{"compound": "BaPbHgO2Br2", "space_group": "Cm", "system": "neutral O vacancy (4-fold site), 28-atom cell, from the pure elements", "method": "MACE-MPA-0 (machine-learned potential)", "energy of formation [eV]": 2.83}
{"compound": "Co₃Zn(11-20) surface", "space_group": "P-6m2, hexagonal", "system": "3.8 Å film", "method": "DFT-HSE06", "calculated bandgap energy [eV]": 0.00}
{"compound": "Mg₇Sc", "space_group": "I4/mmm, tetragonal", "method": "DFT-r2SCAN", "density of states within about 0.4 eV of the Fermi energy [states/eV per atom]": 0.511}
{"compound": "PtAgBi₂O₆", "space_group": "R3, rhombohedral", "system": "Hᵢ[0], 30-atom cell, from the pure elements", "method": "SevenNet-l3i5 (machine-learned potential)", "energy of formation [eV]": -1.13}
{"compound": "Ba₅Zn₄Ga(101) surface", "space_group": "P4/mmm, tetragonal", "system": "11.7 Å film", "method": "DFT-PBEsol", "WF [eV]": 2.81}
{"compound": "NaMgSb", "space_group": "P4/nmm", "method": "DFT (LDA)", "heat of formation [eV atom⁻¹]": -0.51}
{"compound": "ordered Mg₀.₆₂₅Zn₀.₃₇₅O", "space_group": "Pm, monoclinic", "system": "V_O[0] (site 5 of 8), 32-atom cell", "method": "DFT-r2SCAN", "average outward movement of the atoms coordinating the defect site [Å]": 0.015, "largest atomic shift in the host crystal [Å]": 0.019}
{"compound": "Ag₂In₂Sn(101) surface", "space_group": "P4/mbm, tetragonal", "system": "9.1 Å film", "method": "r2SCAN+SOC", "remark": "doubtful", "density of states within about 0.2 eV of the Fermi energy [states/eV per atom]": 0.360}
{"compound": "Nb₂W₂S₇Te", "space_group": "P3m1, trigonal", "method": "GFN1-xTB (tight binding)", "density of states within about 0.4 eV of the Fermi energy [states/eV per atom]": 0.585}
{"compound": "Ca₃Al₂Si₂", "space_group": "Immm, orthorhombic", "method": "DFT (LDA)", "density of states within about 0.2 eV of the Fermi energy [states/eV per atom]": 0.287}
{"compound": "AuCrTe2", "space_group": "R-3m", "method": "OFR2", "magnetization M [μ_B/atom]": 0.75}
{"compound": "GeTe₂", "space_group": "I-42d, tetragonal", "method": "DFT-HSE06", "calculated bandgap energy [eV]": 0.31, "experiment": "GeTe2 (phase not stated): optical gap 0.7 eV (film, crystallised by annealing at 200 C, 100 nm thick, Tauc plot)"}
{"compound": "W11Mo5", "space_group": "Pm", "method": "DFT-PBEsol", "density of states within about 0.4 eV of the Fermi energy [states/eV per atom]": 0.541}
{"compound": "BaZnIn4", "space_group": "P21/m", "system": "Sr substituting for Ba, 1 in 4", "method": "vdW-DF-cx", "density of states within about 0.4 eV of the Fermi energy [states/eV per atom]": 0.388}
{"compound": "Ti3Ru2Sn3", "space_group": "P-62m", "system": "(10-10) surface, 18.8 Å film", "method": "DFT-r2SCAN", "calculated bandgap energy [eV]": 0.00}
{"compound": "N₂S₃Cl₂", "space_group": "P2₁, monoclinic", "method": "DFT (LDA)", "calculated bandgap energy [eV]": 1.84}